reaction Rh(acac)(cod)* → Rh(CH3C(O)CHC(CH2)O)(cod)* + H* on Rh(211) precovered with 7.3 CO per nm², 1.78 nm² cell, acac: acetylacetonate, cod: 1,5-cyclooctadiene by optB88-vdW//rev-vdW-DF2 (remark: the same calculation in rev-vdW-DF2 missed its lab check on clean surfaces' barriers; the barrier may be too high, as the path starts above the reactants' lowest state) => reaction barrier measured from the adsorbed reactant 0.94 eV, transition-state energy referenced to the vapor-phase reactant -1.28 eV, coverage-induced shift of the transition-state energy from its clean-surface value, both relative to the gas phase 1.68 eV
monoclinic ZrO$_2$ (P2$_1$/c), N replacing O adjacent to Y replacing Zr, charge -1, spin 1/2, on the O site with 4 Zr at a mean 2.21 Å, about C1 symmetry, nucleus: O with 3 Zr at 2.13 to 2.24 Å and 1 Y at 2.29 Å, 2.81 Å from the atom with the most spin by hybrid DFT (HSE06) (remark: this charge is never the stable one) => oxygen-17 hyperfine interaction tensor eigenvalue closest to zero -1.20 MHz, principal component of A(¹⁷O) with the second-largest magnitude -1.28 MHz, principal component of A(¹⁷O) with the largest absolute value -12.1 MHz, core-polarization contribution to the ¹⁷O isotropic hyperfine coupling constant 2.73 MHz
MoP (molybdenum phosphide) (P$\bar{6}$m2), vacancy-mediated migration of Be, on P's site, paired with a vacancy of P by PBEsol on r2SCAN geometries (remark: the same calculation in r2SCAN missed its lab check) => diffusion activation energy at constant vacancy concentration 2.11 eV
[VO(H$_3$SiO$_4$)$_2$(H$_2$O)$_3$]+ in aqueous media, distorted octahedral, singlet, ligand bound by 2 O, protonated at O ×6; ligand, in any protonation state: silicate by B3LYP-D4/C-PCM with no outer waters => distance from the vanadium center to the ligand's closest coordinating oxygen 1.776 angstrom, maximum V–O distance to the ligand 1.786 angstrom, V–O bond length for the oxo ligand 1.570 angstrom, d$_{min}$(V–OH2) 2.083 angstrom, V–H2O bond length (max) 2.313 angstrom
the reaction CH3OH* → CH3O* + H* on Al-terminated D023-ZrAl3(110) by harmonic transition-state theory on optB88-vdW//rev-vdW-DF2 (remark: the same calculation in rev-vdW-DF2 missed its lab check on barriers) => lg(k$_{fwd}$/s⁻¹) at 200 °C 10.3, lg(k$_{fwd}$/s⁻¹) at 300 °C 10.8, lg(k$_{fwd}$/s⁻¹) at 400 °C 11.1, 300 °C reverse rate constant per site at unit coverages, log10(k/s⁻¹) -1.9, log10 of the reaction probability per incident gas molecule at 300 °C 0.0
Ga-substituted polar orthorhombic ZrO$_2$ with Ga on 6.25% of cation sites and 1.56% of the O sites vacant to compensate it, (001) film at -1% biaxial strain, one quasi-random Zr30Ga2O63 cell, uniform polarization reversal with oxygen crossing the cation planes, through Pbcm by DFT (LDA) (remark: the same calculation in r2SCAN+rVV10 missed its lab check; real films switch at far lower fields) => E$_c$ (intrinsic, max. path slope, forward) 15.3 MV/cm, backward-switching intrinsic E$_c$, from the steepest gradient of the energy–polarization path 12.9 MV/cm
bare Ru(0001), band of the rock of CH3 bonded to three Ru (4 modes per cell) at the reacting site before the step AlMe2* → AlMe* + Me* (earlier: AlMe3 monomer dissociates at its bond to Me), 1.0 nm² cell by DFT (PBEsol) (remark: such values missed their lab check in r2SCAN+rVV10; one Me had left the Al atom beforehand, which the equation doesn't show; other bonds also changed, which the equation doesn't show) => intensity-weighted band centre (harmonic) 425 1/cm
amorphous Ga-Zn-O with Ga:Zn = 1:2, O atom (bonded to 1 Ga and 2 Zn; 3.70 Å from the defect) at interstitial H (charge -1; as H on metal; nearest metals Zn at 1.6 Å, Ga at 2.9 Å, Zn at 3.0 Å, Zn at 3.2 Å and Ga at 3.4 Å) by DFT (r2SCAN) (remark: such values missed their lab check; a learned potential made the glass; usually not the lowest form at this charge) => ¹⁷O quadrupole coupling constant (C_Q) 5.49 MHz, η (EFG) 0.18
the gas-phase protolysis MoHCl4 + H2 → MoH2Cl3 + HCl by r2SCAN-D4//ωB97X-D3(BJ) (remark: the same calculation in ωB97M-V missed its lab check on activation energies; a lower saddle may exist) => Δ‡H at 298 K (doublet PES, referenced to separated reactants) 85.3 kJ mol⁻¹
m-HfO$_2$($\bar{1}$11) fluorinated to 18.3 F per nm², top Hf atom (originally bonded to 6 F; already out on the surface, 6.3 Å from its lattice site) carrying 1 acac (the surface has 1 F fewer), in a rebuilt form of the surface, 1.31 nm² cell by r2SCAN+rVV10 (remark: the surface has many rebuilt forms, and lower ones may exist; the surface is metastable, as it has a lower form) => Bader net atomic charge (NAC) of Hf 2.83 e, total Bader charge on the ligands -0.50 e, displacement of the Hf atom away from the surface -0.30 angstrom, shortest bond distance from the Hf atom to the surface 2.06 angstrom, number of bonds still linking the Hf atom to the surface 3
diffusion of the interstitial C along the Σ11 (113)[1-10] symmetric tilt grain boundary in L12 Al3Sc by DFT (r2SCAN) (remark: not checked against measurements) => segregation energy referenced to the identical defect in bulk Al$_3$Sc (negative values favor segregation) -0.43 eV
HfN (hafnium nitride) (Fm$\bar{3}$m), vacancy-mediated migration of Ga, on N's site, paired with a vacancy of N, rich limits set by the pure elements or spontaneous vacancies, ignoring other compounds by RPBE on r2SCAN geometries (remark: the same calculation in r2SCAN missed its lab check; diffusion in real samples may be far faster) => diffusion activation energy at the equilibrium vacancy concentration under Hf-rich conditions 3.05 eV, diffusion activation energy at the equilibrium vacancy concentration under N-rich conditions 3.82 eV